Calculated properties

La₃IrAl₃Sn₂ intermetallic (P6̄2m), Mössbauer signal from 119Sn nuclei / DFT-r2SCAN / isomer shift against CaSnO3 or SnO2 (Sn): 1.94 mm/s / quadrupole splitting (Sn): 1.73 mm/s / field gradient Vzz (Sn): -20.8 ×10²¹ V/m² / field gradient's asymmetry (Sn): 0.00
SnBi2 (C2/m), 119Sn Mössbauer spectrum / r2SCAN+rVV10 / isomer shift against CaSnO3 or SnO2 (Sn): 2.52 mm/s / quadrupole splitting (Sn): -0.26 mm/s / field gradient Vzz (Sn): 3.15 ×10²¹ V/m² / field gradient's asymmetry (Sn): 0.25
Heusler Co2ZrSn (Fm-3m), 119Sn Mössbauer spectrum / DFT-r2SCAN / isomer shift against CaSnO3 or SnO2 (Sn): 1.21 mm/s / quadrupole splitting (Sn): 0.00 mm/s
CaMgAgSn₂ intermetallic (I4̄m2), Mössbauer signal from 119Sn nuclei / DFT-r2SCAN / isomer shift against CaSnO3 or SnO2 (Sn): 1.87 mm/s / quadrupole splitting (Sn): 0.89 mm/s / field gradient Vzz (Sn): -9.92 ×10²¹ V/m² / field gradient's asymmetry (Sn): 0.70
La3Al4Sn2 (P-62m), 119Sn Mössbauer spectrum / DFT-r2SCAN / isomer shift against CaSnO3 or SnO2 (Sn): 1.93 mm/s / quadrupole splitting (Sn): 1.48 mm/s / field gradient Vzz (Sn): -17.9 ×10²¹ V/m² / field gradient's asymmetry (Sn): 0.00
BaPd₄Sn₂ intermetallic (I4/mcm), Mössbauer signal from 119Sn nuclei / DFT-r2SCAN / isomer shift against CaSnO3 or SnO2 (Sn): 1.72 mm/s / quadrupole splitting (Sn): 0.79 mm/s / field gradient Vzz (Sn): -8.92 ×10²¹ V/m² / field gradient's asymmetry (Sn): 0.63
yttrium tin telluride (Y₆SnTe₅) (C2/m), Mössbauer signal from 119Sn nuclei / r2SCAN+rVV10 / isomer shift against CaSnO3 or SnO2 (Sn): 1.83 mm/s / quadrupole splitting (Sn): 0.02 mm/s / field gradient Vzz (Sn): -0.19 ×10²¹ V/m² / field gradient's asymmetry (Sn): 0.50
SnTaS3 (Pnma), 119Sn Mössbauer spectrum / r2SCAN+rVV10 / isomer shift against CaSnO3 or SnO2 (Sn): 3.30 mm/s / quadrupole splitting (Sn): 1.16 mm/s / field gradient Vzz (Sn): -12.7 ×10²¹ V/m² / field gradient's asymmetry (Sn): 0.83
WMoSn intermetallic (I4/mmm), Mössbauer signal from 119Sn nuclei / DFT-r2SCAN / isomer shift against CaSnO3 or SnO2 (Sn): 1.74 mm/s / quadrupole splitting (Sn): 0.55 mm/s / field gradient Vzz (Sn): -6.69 ×10²¹ V/m² / field gradient's asymmetry (Sn): 0.00
BaCu₂SnSe₃S (P1), Mössbauer signal from 119Sn nuclei / r2SCAN+rVV10 / isomer shift against CaSnO3 or SnO2 (Sn): 1.70 mm/s / quadrupole splitting (Sn): -0.28 mm/s / field gradient Vzz (Sn): 3.31 ×10²¹ V/m² / field gradient's asymmetry (Sn): 0.33
Mg4RhSn2 (Cmmm), 119Sn Mössbauer spectrum / DFT-r2SCAN / isomer shift against CaSnO3 or SnO2 (Sn): 1.83 mm/s / quadrupole splitting (Sn): -0.27 mm/s / field gradient Vzz (Sn): 2.88 ×10²¹ V/m² / field gradient's asymmetry (Sn): 0.94
Mn₂Ni₅Sn intermetallic (Pbam), Mössbauer signal from 119Sn nuclei / DFT-r2SCAN / isomer shift against CaSnO3 or SnO2 (Sn): 1.44 mm/s / quadrupole splitting (Sn): 0.14 mm/s / field gradient Vzz (Sn): -1.69 ×10²¹ V/m² / field gradient's asymmetry (Sn): 0.32
Sc₂InSn intermetallic (P4/mmm), Mössbauer signal from 119Sn nuclei / DFT-r2SCAN / isomer shift against CaSnO3 or SnO2 (Sn): 1.84 mm/s / quadrupole splitting (Sn): 1.39 mm/s / field gradient Vzz (Sn): -16.7 ×10²¹ V/m² / field gradient's asymmetry (Sn): 0.00
LaGa3SnS7 (P21/c), 119Sn Mössbauer spectrum / DFT-r2SCAN / isomer shift against CaSnO3 or SnO2 (Sn): 3.77 mm/s / quadrupole splitting (Sn): 0.70 mm/s / field gradient Vzz (Sn): -8.47 ×10²¹ V/m² / field gradient's asymmetry (Sn): 0.06
CuSnF5 (C2/c), 119Sn Mössbauer spectrum / DFT-r2SCAN / isomer shift against CaSnO3 or SnO2 (Sn): 0.17 mm/s / quadrupole splitting (Sn): -1.31 mm/s / field gradient Vzz (Sn): 15.1 ×10²¹ V/m² / field gradient's asymmetry (Sn): 0.52
BaGaSn intermetallic (P6̄m2), Mössbauer signal from 119Sn nuclei / DFT-r2SCAN / isomer shift against CaSnO3 or SnO2 (Sn): 1.87 mm/s / quadrupole splitting (Sn): 0.95 mm/s / field gradient Vzz (Sn): -11.4 ×10²¹ V/m² / field gradient's asymmetry (Sn): 0.00